## ZrMoS2Te2 in Cm, no. 8, 2D sheet, 1L
r²SCAN+rVV10 results
density of states within about 0.2 eV of the Fermi level: 0.740 states/eV per atom